Task: estimate the r2SCAN+rVV10 result for BeWO4 (I-4).
Answer: atomic volume 18.0 A^3/atom

Task: estimate the HSE06 result for MgAl2GeAs4 (I-4).
Answer: computed smallest valence-to-conduction band separation at the same k-point 1.39 eV and computed E<sub>gap</sub> with SO coupling 1.19 eV